According to detailed balance with unit sticking on rev-vdW-DF2, Al(CH3)F2 on the Al/Ni-terminated (110) surface of NiAl (remark: this method missed its lab check on binding energies) has a base-10 logarithm of the desorption rate constant in s⁻¹ at 200 °C of -0.3, a base-10 logarithm of the desorption rate constant in s⁻¹ at 300 °C of 2.8 and a base-10 logarithm of the desorption rate constant in s⁻¹ at 400 °C of 4.9.
At the detailed balance with unit sticking on RPBE//rev-vdW-DF2 level, HCHO on the N/Ti-terminated (100) surface of TiN (remark: the same calculation in rev-vdW-DF2 missed its lab check on binding energies) shows a base-10 logarithm of the desorption rate constant in s⁻¹ at 200 °C of 10.4, a base-10 logarithm of the desorption rate constant in s⁻¹ at 300 °C of 11.5 and a base-10 logarithm of the desorption rate constant in s⁻¹ at 400 °C of 12.3.
According to detailed balance with unit sticking on optB88-vdW//rev-vdW-DF2, W((CH3)3CN)2(N(CH3)2)2 adsorbed on W(110) (remark: the same calculation in rev-vdW-DF2 missed its lab check on binding energies) has a base-10 logarithm of the desorption rate constant in s⁻¹ at 200 °C of -25.8, a base-10 logarithm of the desorption rate constant in s⁻¹ at 300 °C of -17.2 and a base-10 logarithm of the desorption rate constant in s⁻¹ at 400 °C of -11.1.
According to detailed balance with unit sticking on optB88-vdW//rev-vdW-DF2, Rh(211) with adsorbed H2 (remark: the same calculation in rev-vdW-DF2 missed its lab check on binding energies) has a base-10 logarithm of the desorption rate constant in s⁻¹ at 200 °C of 9.0, a base-10 logarithm of the desorption rate constant in s⁻¹ at 300 °C of 9.8 and a base-10 logarithm of the desorption rate constant in s⁻¹ at 400 °C of 10.4.
According to detailed balance with unit sticking on rev-vdW-DF2, SiI4 adsorbed on Ni-terminated δ-Ni2Si(100) (axes b < a < c) (remark: this method missed its lab check on binding energies; some starts fell apart, so it may be short-lived) has a base-10 logarithm of the desorption rate constant in s⁻¹ at 200 °C of -3.4, a base-10 logarithm of the desorption rate constant in s⁻¹ at 300 °C of 0.1 and a base-10 logarithm of the desorption rate constant in s⁻¹ at 400 °C of 2.5.
According to detailed balance with unit sticking on r2SCAN+rVV10//rev-vdW-DF2, Hacac adsorbed on Si-terminated MnP-type RhSi(011) (axes b < a < c) (Hacac: acetylacetone (enol)) (remark: the same calculation in rev-vdW-DF2 missed its lab check on binding energies) has a base-10 logarithm of the desorption rate constant in s⁻¹ at 200 °C of 1.3, a base-10 logarithm of the desorption rate constant in s⁻¹ at 300 °C of 4.3 and a base-10 logarithm of the desorption rate constant in s⁻¹ at 400 °C of 6.3.
According to detailed balance with unit sticking on r2SCAN+rVV10//rev-vdW-DF2, CH2CHCCH on the Co/Si-terminated (110) surface of CoSi2 (remark: the same calculation in rev-vdW-DF2 missed its lab check on binding energies) has a base-10 logarithm of the desorption rate constant in s⁻¹ at 200 °C of -13.1, a base-10 logarithm of the desorption rate constant in s⁻¹ at 300 °C of -7.4 and a base-10 logarithm of the desorption rate constant in s⁻¹ at 400 °C of -3.5.
At the detailed balance with unit sticking on optB88-vdW//rev-vdW-DF2 level, Al(acac)Cl2 adsorbed on Al/Sc-terminated Al3Sc(111) (acac: acetylacetonate) (remark: the same calculation in rev-vdW-DF2 missed its lab check on binding energies) shows a base-10 logarithm of the desorption rate constant in s⁻¹ at 200 °C of -2.3, a base-10 logarithm of the desorption rate constant in s⁻¹ at 300 °C of 1.4 and a base-10 logarithm of the desorption rate constant in s⁻¹ at 400 °C of 4.0.
At the detailed balance with unit sticking on optB88-vdW//rev-vdW-DF2 level, SiBr4 adspecies on the Si termination of NbSi2(10-12) (remark: the same calculation in rev-vdW-DF2 missed its lab check on binding energies) shows a base-10 logarithm of the desorption rate constant in s⁻¹ at 200 °C of 10.5, a base-10 logarithm of the desorption rate constant in s⁻¹ at 300 °C of 11.5 and a base-10 logarithm of the desorption rate constant in s⁻¹ at 400 °C of 12.1.
At the detailed balance with unit sticking on RPBE//rev-vdW-DF2 level, CH3C(CH2)OH adsorbed on Mo(110) (remark: the same calculation in rev-vdW-DF2 missed its lab check on binding energies) shows a base-10 logarithm of the desorption rate constant in s⁻¹ at 200 °C of 10.7, a base-10 logarithm of the desorption rate constant in s⁻¹ at 300 °C of 12.0 and a base-10 logarithm of the desorption rate constant in s⁻¹ at 400 °C of 12.9.
At the detailed balance with unit sticking on r2SCAN+rVV10//rev-vdW-DF2 level, Ir(211) with adsorbed BH3 (remark: the same calculation in rev-vdW-DF2 missed its lab check on binding energies; some starts fell apart, so it may be short-lived) shows a base-10 logarithm of the desorption rate constant in s⁻¹ at 200 °C of -13.4, a base-10 logarithm of the desorption rate constant in s⁻¹ at 300 °C of -8.2 and a base-10 logarithm of the desorption rate constant in s⁻¹ at 400 °C of -4.6.
According to detailed balance with unit sticking on optB88-vdW//rev-vdW-DF2, Mo/N-terminated β-Mo2N(001) with adsorbed MoO2Cl (remark: the same calculation in rev-vdW-DF2 missed its lab check on binding energies) has a base-10 logarithm of the desorption rate constant in s⁻¹ at 200 °C of -37.5, a base-10 logarithm of the desorption rate constant in s⁻¹ at 300 °C of -27.7 and a base-10 logarithm of the desorption rate constant in s⁻¹ at 400 °C of -20.8.
At the detailed balance with unit sticking on RPBE//rev-vdW-DF2 level, CH3N(CH3)CH2CHNCH3 on the Ni/Si-terminated (111) surface of NiSi (remark: the same calculation in rev-vdW-DF2 missed its lab check on binding energies) shows a base-10 logarithm of the desorption rate constant in s⁻¹ at 200 °C of 10.3, a base-10 logarithm of the desorption rate constant in s⁻¹ at 300 °C of 12.0 and a base-10 logarithm of the desorption rate constant in s⁻¹ at 400 °C of 13.2.
At the detailed balance with unit sticking on r2SCAN+rVV10//rev-vdW-DF2 level, Pt(111) with adsorbed NO (remark: the same calculation in rev-vdW-DF2 missed its lab check on binding energies) shows a base-10 logarithm of the desorption rate constant in s⁻¹ at 200 °C of -5.7, a base-10 logarithm of the desorption rate constant in s⁻¹ at 300 °C of -1.8 and a base-10 logarithm of the desorption rate constant in s⁻¹ at 400 °C of 0.9.
According to detailed balance with unit sticking on rev-vdW-DF2, SiBr2Cl2 on the Si-terminated (111) surface of C54-phase TiSi2 (remark: this method missed its lab check on binding energies) has a base-10 logarithm of the desorption rate constant in s⁻¹ at 200 °C of 12.9, a base-10 logarithm of the desorption rate constant in s⁻¹ at 300 °C of 13.5 and a base-10 logarithm of the desorption rate constant in s⁻¹ at 400 °C of 13.9.
According to detailed balance with unit sticking on rev-vdW-DF2, Al(CH3CH(CH3)O)(CH3)2* on Al-terminated γ-TiAl(110) (remark: this method missed its lab check on binding energies) has a base-10 logarithm of the desorption rate constant in s⁻¹ at 200 °C of 0.0, a base-10 logarithm of the desorption rate constant in s⁻¹ at 300 °C of 3.4 and a base-10 logarithm of the desorption rate constant in s⁻¹ at 400 °C of 5.7.
At the detailed balance with unit sticking on optB88-vdW//rev-vdW-DF2 level, CH3CHO adsorbed on Ru/Si-terminated CsCl-type RuSi(110) (remark: the same calculation in rev-vdW-DF2 missed its lab check on binding energies) shows a base-10 logarithm of the desorption rate constant in s⁻¹ at 200 °C of 9.6, a base-10 logarithm of the desorption rate constant in s⁻¹ at 300 °C of 11.0 and a base-10 logarithm of the desorption rate constant in s⁻¹ at 400 °C of 11.9.
At the detailed balance with unit sticking on optB88-vdW//rev-vdW-DF2 level, I adatom on Al/Ir-terminated IrAl(110) (remark: the same calculation in rev-vdW-DF2 missed its lab check on binding energies) shows a base-10 logarithm of the desorption rate constant in s⁻¹ at 200 °C of -15.9, a base-10 logarithm of the desorption rate constant in s⁻¹ at 300 °C of -10.7 and a base-10 logarithm of the desorption rate constant in s⁻¹ at 400 °C of -7.0.
According to detailed balance with unit sticking on optB88-vdW//rev-vdW-DF2, SiH3Br adspecies on the Si termination of Mo5Si3(110) (remark: the same calculation in rev-vdW-DF2 missed its lab check on binding energies) has a base-10 logarithm of the desorption rate constant in s⁻¹ at 200 °C of 3.7, a base-10 logarithm of the desorption rate constant in s⁻¹ at 300 °C of 5.9 and a base-10 logarithm of the desorption rate constant in s⁻¹ at 400 °C of 7.5.
According to detailed balance with unit sticking on r2SCAN+rVV10//rev-vdW-DF2, Al(CH3CH(CH2)CH3)Cl2 adsorbed at the Al/Co-terminated (110) face of CoAl (remark: the same calculation in rev-vdW-DF2 missed its lab check on binding energies; some starts fell apart, so it may be short-lived; the slab's lower magnetic state isn't used) has a base-10 logarithm of the desorption rate constant in s⁻¹ at 200 °C of -5.0, a base-10 logarithm of the desorption rate constant in s⁻¹ at 300 °C of -1.1 and a base-10 logarithm of the desorption rate constant in s⁻¹ at 400 °C of 1.7.
At the detailed balance with unit sticking on rev-vdW-DF2 level, MoOCl4 adsorbed on Si-terminated t-MoSi2(112) (remark: this method missed its lab check on binding energies; the surface itself rearranges) shows a base-10 logarithm of the desorption rate constant in s⁻¹ at 200 °C of -13.0, a base-10 logarithm of the desorption rate constant in s⁻¹ at 300 °C of -7.8 and a base-10 logarithm of the desorption rate constant in s⁻¹ at 400 °C of -4.2.
According to detailed balance with unit sticking on optB88-vdW//rev-vdW-DF2, NO adsorbed on Si-terminated t-WSi2(112) (remark: the same calculation in rev-vdW-DF2 missed its lab check on binding energies; the surface itself rearranges) has a base-10 logarithm of the desorption rate constant in s⁻¹ at 200 °C of -11.0, a base-10 logarithm of the desorption rate constant in s⁻¹ at 300 °C of -6.1 and a base-10 logarithm of the desorption rate constant in s⁻¹ at 400 °C of -2.7.
At the detailed balance with unit sticking on r2SCAN+rVV10//rev-vdW-DF2 level, the CH3NH2 adsorbate on the Si termination of HfSi(210) (axis convention b < c < a) (remark: the same calculation in rev-vdW-DF2 missed its lab check on binding energies) shows a base-10 logarithm of the desorption rate constant in s⁻¹ at 200 °C of 0.3, a base-10 logarithm of the desorption rate constant in s⁻¹ at 300 °C of 3.0 and a base-10 logarithm of the desorption rate constant in s⁻¹ at 400 °C of 4.9.
According to detailed balance with unit sticking on RPBE//rev-vdW-DF2, C2H2 adsorbed on Si-terminated PtSi(011) (axes b < a < c) (remark: the same calculation in rev-vdW-DF2 missed its lab check on binding energies) has a base-10 logarithm of the desorption rate constant in s⁻¹ at 200 °C of -2.3, a base-10 logarithm of the desorption rate constant in s⁻¹ at 300 °C of 1.0 and a base-10 logarithm of the desorption rate constant in s⁻¹ at 400 °C of 3.3.
According to detailed balance with unit sticking on r2SCAN+rVV10//rev-vdW-DF2, SiCl4 adspecies on the Si termination of TaSi2(10-12) (remark: the same calculation in rev-vdW-DF2 missed its lab check on binding energies) has a base-10 logarithm of the desorption rate constant in s⁻¹ at 200 °C of 11.8, a base-10 logarithm of the desorption rate constant in s⁻¹ at 300 °C of 12.4 and a base-10 logarithm of the desorption rate constant in s⁻¹ at 400 °C of 12.8.
According to detailed balance with unit sticking on r2SCAN+rVV10//rev-vdW-DF2, SiF4 adspecies on the Si termination of Mo3Si(110) (remark: the same calculation in rev-vdW-DF2 missed its lab check on binding energies) has a base-10 logarithm of the desorption rate constant in s⁻¹ at 200 °C of 12.4, a base-10 logarithm of the desorption rate constant in s⁻¹ at 300 °C of 12.7 and a base-10 logarithm of the desorption rate constant in s⁻¹ at 400 °C of 12.9.
At the detailed balance with unit sticking on rev-vdW-DF2 level, the Si3H8 adsorbate on a Sc/Si-terminated ScSi(010) slab (bulk axes c < a < b) (remark: this method missed its lab check on binding energies; some starts fell apart, so it may be short-lived) shows a base-10 logarithm of the desorption rate constant in s⁻¹ at 200 °C of -4.9, a base-10 logarithm of the desorption rate constant in s⁻¹ at 300 °C of -0.6 and a base-10 logarithm of the desorption rate constant in s⁻¹ at 400 °C of 2.4.
According to detailed balance with unit sticking on optB88-vdW//rev-vdW-DF2, Ni(111) with adsorbed N2H4 (remark: the same calculation in rev-vdW-DF2 missed its lab check on binding energies) has a base-10 logarithm of the desorption rate constant in s⁻¹ at 200 °C of 4.3, a base-10 logarithm of the desorption rate constant in s⁻¹ at 300 °C of 6.5 and a base-10 logarithm of the desorption rate constant in s⁻¹ at 400 °C of 8.0.
At the detailed balance with unit sticking on rev-vdW-DF2 level, Al(CH3)ClF adspecies on the Al termination of Al3Ta(110) (remark: this method missed its lab check on binding energies) shows a base-10 logarithm of the desorption rate constant in s⁻¹ at 200 °C of -3.6, a base-10 logarithm of the desorption rate constant in s⁻¹ at 300 °C of 0.0 and a base-10 logarithm of the desorption rate constant in s⁻¹ at 400 °C of 2.5.
At the detailed balance with unit sticking on rev-vdW-DF2 level, SiF3I adspecies on the Si termination of NiSi2(111) (remark: this method missed its lab check on binding energies) shows a base-10 logarithm of the desorption rate constant in s⁻¹ at 200 °C of 13.3, a base-10 logarithm of the desorption rate constant in s⁻¹ at 300 °C of 13.7 and a base-10 logarithm of the desorption rate constant in s⁻¹ at 400 °C of 13.9.
At the detailed balance with unit sticking on rev-vdW-DF2 level, Hacac adsorbed on Al-terminated RuAl(100) (Hacac: acetylacetone (enol)) (remark: this method missed its lab check on binding energies; some starts fell apart, so it may be short-lived) shows a base-10 logarithm of the desorption rate constant in s⁻¹ at 200 °C of -7.7, a base-10 logarithm of the desorption rate constant in s⁻¹ at 300 °C of -3.0 and a base-10 logarithm of the desorption rate constant in s⁻¹ at 400 °C of 0.3.
According to detailed balance with unit sticking on rev-vdW-DF2, CH3 adsorbed on Si-terminated TiSi(210) (axes b < c < a) (remark: this method missed its lab check on binding energies) has a base-10 logarithm of the desorption rate constant in s⁻¹ at 200 °C of -4.0, a base-10 logarithm of the desorption rate constant in s⁻¹ at 300 °C of -0.4 and a base-10 logarithm of the desorption rate constant in s⁻¹ at 400 °C of 2.1.